{"compound": "orthorhombic Co4 Mo1 Ti1", "space_group": "Pmma, orthorhombic", "method": "PBEsol", "ρ_calc [g/cc]": 9.010, "avg. NN distance r_NN [Å]": 2.422, "length of lattice vector a [Å]": 4.624, "length of lattice vector b [Å]": 4.628, "unit-cell edge length c [Å]": 6.537, "average distance from the Mo site to its 16 nearest neighbors [Å]": 2.733}
{"compound": "monoclinic Nb1 O8 Ti1 V1 W1", "space_group": "Cm, monoclinic", "method": "LDA", "ρ_calc [g/cc]": 5.842, "avg. NN distance r_NN [Å]": 1.871, "length of lattice vector a [Å]": 12.22, "length of lattice vector b [Å]": 3.874, "unit-cell edge length c [Å]": 6.394, "conventional unit-cell parameter β [degrees]": 109.0}
{"compound": "orthorhombic Ag1 As2", "space_group": "Pnnm, orthorhombic", "method": "PBE", "ρ_calc [g/cc]": 6.194, "avg. NN distance r_NN [Å]": 2.543, "length of lattice vector a [Å]": 3.861, "length of lattice vector b [Å]": 7.905, "unit-cell edge length c [Å]": 4.527, "average distance from the Ag site to its 6 nearest neighbors [Å]": 2.826}
{"compound": "orthorhombic La1 Si2 Zn2", "space_group": "Imm2, orthorhombic", "method": "PBE", "ρ_calc [g/cc]": 5.704, "avg. NN distance r_NN [Å]": 2.611, "length of lattice vector a [Å]": 4.320, "length of lattice vector b [Å]": 4.476, "unit-cell edge length c [Å]": 9.811, "average distance from the La site to its 16 nearest neighbors [Å]": 3.316}
{"compound": "monoclinic Nb1 Pt2 Te6", "space_group": "C2/m, monoclinic", "method": "PBE+D3(BJ)", "ρ_calc [g/cc]": 9.057, "avg. NN distance r_NN [Å]": 2.721, "length of lattice vector a [Å]": 13.44, "length of lattice vector b [Å]": 3.887, "unit-cell edge length c [Å]": 8.818, "conventional unit-cell parameter β [degrees]": 96.27}
{"compound": "AlNbBi2Cl2", "space_group": "P2/m", "method": "PBE+D3(BJ)", "ρ_calc [g/cc]": 6.857, "avg. NN distance r_NN [Å]": 2.668, "length of lattice vector a [Å]": 6.588, "length of lattice vector b [Å]": 3.157, "unit-cell edge length c [Å]": 7.096, "conventional unit-cell parameter β [degrees]": 92.78}
{"compound": "orthorhombic Hf1 Nb3 O8", "space_group": "Pmmm, orthorhombic", "method": "r2SCAN", "ρ_calc [g/cc]": 6.752, "avg. NN distance r_NN [Å]": 2.031, "length of lattice vector a [Å]": 3.021, "length of lattice vector b [Å]": 6.865, "unit-cell edge length c [Å]": 6.941, "average distance from the Nb site to its 6 nearest neighbors [Å]": 2.059}
{"compound": "bcc lithium", "system": "started as I-43d", "method": "PBEsol", "ρ_calc [g/cc]": 0.572, "avg. NN distance r_NN [Å]": 2.969, "length of lattice vector a [Å]": 3.428, "shortest Li–X distance (X any atom) [Å]": 2.969, "experiment": "density = 0.534 g/cm³ (at STP), a = 3.511 Å (bcc, 293 K, isotope Li-6)"}
{"compound": "hexagonal titanium nitride", "space_group": "P6₃/mmc, hexagonal", "method": "PBEsol", "ρ_calc [g/cc]": 5.523, "avg. NN distance r_NN [Å]": 2.105, "length of lattice vector a [Å]": 2.912, "unit-cell edge length c [Å]": 5.067, "average distance from the Ti site to its 6 nearest neighbors [Å]": 2.105, "experiment": "TiN (cubic (fcc), Fm-3m): density = 5.4 g/cm³"}
{"compound": "B1 strontium selenide", "system": "+1% biaxial strain in the (001) plane", "method": "PBEsol", "ρ_calc [g/cc]": 4.574, "avg. NN distance r_NN [Å]": 3.089, "shortest bond length from Sr to its first coordination sphere [Å]": 3.089, "distance from strontium to the furthest atom in its first coordination sphere [Å]": 3.129, "strain perpendicular to the (001) plane [%]": -0.276, "experiment": "unstrained SrSe (Fm-3m): density = 4.54 g/cm³"}
{"compound": "hexagonal Mo1 S2 Te2 W1", "space_group": "P6̄m2, hexagonal", "method": "PBE+D3(BJ)", "ρ_calc [g/cc]": 8.132, "avg. NN distance r_NN [Å]": 2.563, "length of lattice vector a [Å]": 3.302, "unit-cell edge length c [Å]": 12.95, "average distance from the W site to its 6 nearest neighbors [Å]": 2.442}
{"compound": "cubic Al1 Ga3 N4", "space_group": "P4̄3m, cubic", "method": "PBEsol", "ρ_calc [g/cc]": 5.446, "avg. NN distance r_NN [Å]": 1.915, "length of lattice vector a [Å]": 4.466, "average distance from the Ga site to its 4 nearest neighbors [Å]": 1.947}